Calculated properties

formula; space group; case; functional; result
rhombohedral ordered Hf0.8Zr0.2N; R-3m; +0.5% [11-20] uniaxial strain; MACE-MPA-0 (machine-learned potential); "energy relative to the unstrained cell 0.274 meV/atom; uniaxial stress, positive in tension 1.510 GPa"
rhombohedral MoSeTe; R3m; strained +6.75% in shear between [1-100] and [11-20]; B3LYP; theoretical smallest direct gap 2.278 eV